Within DFT-r2SCAN, PdAs [P-3m1] is found to have a G of 19 GPa and a modulus of elasticity in tension of 54 GPa.

Within DFT-r2SCAN, Sr2CaMoO6 [P21/c] is found to have a G of 63 GPa and a modulus of elasticity in tension of 162 GPa.

Within DFT-r2SCAN, Heusler Rh$_{2}$MnSn is found to have a G of 69 GPa and a modulus of elasticity in tension of 185 GPa.

Hg$_{3}$Te$_{2}$S [Imm2] was studied in r2SCAN+rVV10, where its G equals 13 GPa and its modulus of elasticity in tension equals 36 GPa.

Rh4Zn3Sn [P4/mmm] was studied in DFT-r2SCAN, where its G equals 87 GPa and its modulus of elasticity in tension equals 227 GPa.

Within DFT-r2SCAN, CaRhGe [P4/nmm] is found to have a G of 47 GPa and a modulus of elasticity in tension of 116 GPa.

MgHf$_{2}$O$_{5}$ [Cmcm] was studied in DFT-r2SCAN, where its G equals 69 GPa and its modulus of elasticity in tension equals 181 GPa.

Sc$_{2}$Zr$_{2}$Co$_{2}$In$_{5}$ [Pbam] was studied in DFT-r2SCAN, where its G equals 41 GPa and its modulus of elasticity in tension equals 107 GPa.

TlCrAsO$_{6}$ [C2] was studied in r2SCAN+U, where its G equals 66 GPa and its modulus of elasticity in tension equals 174 GPa.

RbLaSi(CN$_{2}$)$_{4}$ [I-4] was studied in r2SCAN+rVV10, where its G equals 14 GPa and its modulus of elasticity in tension equals 36 GPa.

Within DFT-r2SCAN, Hf3TaC4 [R-3m] is found to have a G of 213 GPa and a modulus of elasticity in tension of 504 GPa.

Within r2SCAN+rVV10, KNb$_{6}$Se$_{8}$ [P-3] is found to have a G of 55 GPa and a modulus of elasticity in tension of 137 GPa.

Sr$_{3}$Al$_{2}$O$_{6}$ [R-3m] was studied in DFT-r2SCAN, where its G equals 52 GPa and its modulus of elasticity in tension equals 135 GPa.

Sc$_{4}$Se$_{3}$S [Cmmm] was studied in DFT-r2SCAN, where its G equals 47 GPa and its modulus of elasticity in tension equals 121 GPa.

Within DFT-r2SCAN, YRhO3 [Pnma] is found to have a G of 78 GPa and a modulus of elasticity in tension of 207 GPa.

NiAs-type ScTe [P63/mmc] was studied in DFT-r2SCAN, where its G equals 37 GPa and its modulus of elasticity in tension equals 95 GPa.